r2SCAN on HSE06 geometries predicts that N on B's site next to a vacancy of B in h-BN (P63/mmc) (at the measured lattice, charge -2, spin 1/2, about C1 symmetry, nucleus: N with 3 B at 1.43 to 1.46 Å, 2.85 Å from the atom with the most spin) has an e²Qq/h (¹⁴N) of 0.20 MHz and a Voronoi atomic spin population ρ of 0.030 electrons.
r2SCAN on HSE06 geometries gives a Pt dopant on an Al site (PtAl) in wurtzite AlN (No. 186) (charge 0, spin 3/2, about C3v symmetry, nucleus: N with 4 Al at 1.88 to 1.90 Å, 4.8 Å from the atom with the most spin, mean of 9 alike) an e²Qq/h (¹⁴N) of -0.14 MHz and a Voronoi atomic spin population ρ of 0.013 electrons.
PBEsol on HSE06 geometries gives the Mn–Zn complex (MnGa–ZnGa) in wurtzite GaN (No. 186) (charge -1, spin 2, about Cs symmetry, nucleus: N with 1 Mn at 1.89 Å, 2 Ga at 1.91 Å and 1 Zn at 2.09 Å, 1.89 Å from the atom with the most spin) (remark: the sign means little, as η is near 1) an e²Qq/h (¹⁴N) of 0.78 MHz.